Computed values

Crystal, Space group, Case, Method, Remark, Result
corundum aluminium oxide, -, "In_i migration, +3 charge state", r²SCAN, this method missed its lab check, energy barrier for migration in three dimensions 3.34 eV
BiCuOTe, P4/nmm, "neutral O vacancy, O-rich", r²SCAN, -, formation energy without structural relaxation 3.42 eV; change in total magnetic moment 0.0 μ_B
silver copper gallium selenide AgCuGa2Se4, I-4, "(101) face, Cu-terminated, with Se beneath, from the bulk band edges", r²SCAN, -, ionization potential 5.21 eV
silver scandium selenide AgScSe2, P-3m1, "point defect Ag_Sc, in the growth limit that most favours this defect", r²SCAN with HSE06 band edges, further charges may be stable, ΔEf(q = 0) with the Fermi energy at the VBM 1.24 eV; ΔEf(q = -1) with the Fermi energy at the VBM 1.43 eV; ΔEf(q = -2) with the Fermi energy at the VBM 1.61 eV
La-Cu-Sn compound La3Cu2Sn2, Immm, "(011) face, terminated by a half layer of La, with Sn beneath", r²SCAN, -, work function 3.30 eV
BaSi2O5, Pnma, "F on O's site, site 8d at 0.09 0.04 0.76, in the growth that favours it most", r²SCAN with HSE06 band edges, -, ΔEf(q = +1) with the Fermi energy at the VBM -3.38 eV; ΔEf(q = 0) with the Fermi energy at the VBM 2.25 eV; ΔEf(q = -1) with the Fermi energy at the VBM 6.71 eV
Sc0.7Ti2.3InN, Pm-3m, random alloy, r²SCAN, -, mixing energy 21.6 meV per atom; interaction parameter Ω 0.202 eV per shared site; density 5.84 g/cm^3; volume in excess of the Vegard's law prediction -0.1 %
PbSn3Te4, Pm-3m, "(110) surface, ending in half a plane of Sn2Te2 over PbSnTe2", r²SCAN+rVV10, -, mean tensile surface stress (τ11 + τ22)/2 0.0 N/m